First-principles data

Formula  Space group  Case  Theory  Result
Na$_2$TlPS$_4$  I$\bar{4}$2m  (100) facet, film 10.6 angstroms in thickness  DFT-r2SCAN  IP 5.78 eV
Ga$_3$NAs$_2$  C222$_1$  neutral vacancy on the As sublattice (V$_{As}$) (site 2 of 2), vs. pure elements, 24 atoms/cell  PET-OMat-S (machine-learned potential)  defect formation energy 2.06 eV